DFT results

DFT-r2SCAN run on substitutional Cu on the Al site at the Σ5(210)[001] symmetric tilt grain boundary of CsCl-type RuAl, 0.84 at/nm² of solute finished: smallest distance between an copper atom and any aluminum atom = 2.38 angstrom, smallest distance between an copper atom and any ruthenium atom = 2.57 angstrom, solute-induced expansion normal to the boundary (relative to the clean boundary) = -0.01 angstrom